We ran BSE on r²SCAN on (CO2)(BF3)2 (space group P-1, No. 2) and found that its linear dichroism at the O 1s absorption edge is 8.98 Mb and its BSE core-exciton binding energy of the first O K-edge peak is 6.9 eV. We ran Boltzmann equation in PET-OMat, on a structure that the potential relaxed and DFT didn't on MnPtO4 (space group P2/m, No. 10) (temperature: 300) and found that its proportion of lattice thermal conductivity due to interband phonon tunnelling at 300 K (Boltzmann transport, machine-learned interatomic potential) is 2.13 %, its relative contribution of four-phonon processes to the scattering of heat-carrying modes at 300 K, from the Boltzmann transport equation with a machine-learned potential is 15.8 %, its thermal-conductivity-weighted median phonon mean free path at 300 K from the BTE with a machine-learning interatomic potential is 22.3 nm, its κ_lat (a axis, 300 K, MLIP-BTE) is 7.96 W m⁻¹ K⁻¹, its lattice thermal conductivity κb at 300 K from BTE calculations with an ML potential is 21.69 W m⁻¹ K⁻¹ and its phonon thermal conductivity along the c axis at 300 K from the BTE with an ML potential is 6.84 W m⁻¹ K⁻¹. We ran derived from Boltzmann transport at a constant relaxation time (r²SCAN's bands fitted to HSE06's, with spin-orbit coupling), and from Boltzmann transport with scattering in proportion to the density of states (r²SCAN's bands fitted to HSE06's, with spin-orbit coupling) on TiMoTeSeS2 (space group P-3m1, No. 164) (temperature: 300, bands: hse06) and found that its undoped Seebeck coefficient at 300 K on which both scattering models agree is -7 uV/K. When Ti6PtPb (space group Pm-3, No. 200) is calculated with DFT-PBEsol, the cell volume per atom is 16.5 Å3/atom. We ran DFT (r2SCAN) on the (010) surface of LuBO3 (space group C2/c) and found that its valence band maximum below the vacuum level is 6.44 eV. When CuAu-ordered InGaP2 is calculated with DFT (r2SCAN), the calculated minimum direct band gap is 1.34 eV. Experiment gives Ga0.5In0.5P (alloy, F-43m) a band gap of 1.9 eV (298 K, direct, random alloy (disordered Ga/In)). We ran r²SCAN, at 0 K, by one route on Bi4WMoO12 (space group P21, No. 4) and found that its Psp is 78.0 μC/cm². We ran DFT (r2SCAN) on the (101) surface of AgCu2PSe4 (space group I-4) and found that its surface energy γ is 0.25 J m⁻². We ran DFT (r2SCAN) on ilmenite-type ZnGeO3 and found that its bulk modulus B is 195 GPa. We ran r²SCAN+rVV10 on the (10-11) surface of ScBeSi (space group P63/mmc) and found that its E_vac − EF is 3.67 eV. When NaSiN (space group R3m, No. 160) is calculated with HSE06+D3, the highest Γ-point phonon frequency without LO–TO splitting (HSE06) is 743 cm^-1, the strongest IR line intensity normalized to the sum of all IR intensities, calculated with HSE06 is 79 %, the band strength A of the most intense infrared absorption with the HSE06 hybrid functional is 1758 km/mol per formula unit, the HSE06 total integrated infrared absorption intensity per unit volume is 61.60 km/mol per Å³ and the wavenumber of the most intense infrared band calculated with HSE06 is 632 cm^-1. When CrWS4 (space group P-6m2, No. 187) is calculated with r²SCAN+rVV10, the bulk modulus B is 51 GPa. When a CuGaSiP2S(2-1-14) slab (space group P31, No. 144) is calculated with r²SCAN+rVV10, the surface energy γ is 1.03 J m⁻². We ran hybrid DFT (HSE06) on EuZnGaSi5As2 (space group P-3m1, No. 164) and found that its calculated E_gap is 0.50 eV. When LiNiCr(PO4)2 (space group Cm, No. 8) is calculated with r²SCAN+U, the magnetic moment is 0.00 μB per atom. We ran r²SCAN+rVV10 on CaSn2S4 (space group Cmmm) and found that its average interband ε2 from 800 to 2500 nm is 1.6, its mean absorption cross section per unit volume of a small sphere in water at wavelengths from 700 to 1350 nm is 14.4 μm² per μm³ and its mean absorption cross section per unit volume of a small sphere in water at wavelengths from 400 to 700 nm is 12.3 μm² per μm³. We ran DFT (r2SCAN) on K3HoV2O8 (space group P-3m1) and found that its formation energy is -2.82 eV/atom. We ran DFT (r2SCAN) on SrCaLuInTe4 (space group P2/m) and found that its formation energy is -1.51 eV/atom. When Zn4In2As3I5 (space group Amm2, No. 38) is calculated with r²SCAN+rVV10, the ρ_calc is 5.17 g/cm^3, the decomposition energy (negative if stable) is 15 meV atom⁻¹ and the atomization energy per atom is 2.52 eV/atom. We ran DFT (r2SCAN) on the (010) surface of Ca6La6ScGa6Al6Hf6SbO48 (space group P1) (remark: perhaps lowered by a distortion) and found that its surface energy γ is 1.49 J m⁻². We ran r²SCAN+rVV10 on RbBaP (space group P63/mmc, No. 194) and found that its magnetic moment is 0.00 μB per atom. When K2CdSn (space group Cmcm, No. 63) (temperature: 600, bands: hse06, carriers: electrons, doping: 19) is calculated with perturbation theory (r²SCAN), the ε∞ (AMSET input) is 10.8. We ran DFT (r2SCAN) on Ga3B17N18 (space group Amm2, No. 38) and found that its calculated Kane energy EP of the lowest direct interband transition is 0.23 eV. When Pt2Au (space group P63/mmc, No. 194) is calculated with DFT (r2SCAN), the ρ_calc is 20.32 g/cm^3, the decomposition energy (negative if stable) is 45 meV atom⁻¹, the atomization energy per atom is 4.88 eV/atom and the density of states at the Fermi energy is 1.02 per eV per atom. We ran DFT (LDA) on RbAuZn (space group P-3m1, No. 164) and found that its formation energy is -0.12 eV/atom. When Ba3La2Ge2Se4 (space group R3m, No. 160) is calculated with r²SCAN+rVV10, from the optical spectrum, the Drude plasma energy ħω_p is 2.56 eV. When an Ag2MgTe2(1 0 2) slab (space group P42/nmc, No. 137) is calculated with r²SCAN+rVV10, the valence band maximum below the vacuum level is 4.44 eV. When Mn2Sb2S5 (space group C2/m, No. 12) is calculated with r²SCAN+rVV10, the frequency of the lowest-lying optical mode is 19 cm^-1. When Bi4Au2O9 (space group P-421c, No. 114) is calculated with r²SCAN with the gap of HSE06, with independent particles, the optical constant k of the film at 633 nm is 0.00 and the refractive index n of the film at 633 nm is 2.51. We ran DFT (r2SCAN) on Nd6WO12 (space group R-3, No. 148) and found that its shear elastic modulus is 62 GPa and its Young's modulus E is 163 GPa. We ran r²SCAN+rVV10 on the (120) surface of SF4 (space group Fdd2) and found that its surface energy γ is 0.10 J m⁻². We ran DFT-PBEsol on InBi (space group P-6m2, No. 187) and found that its magnetic moment is 0.00 μB per atom.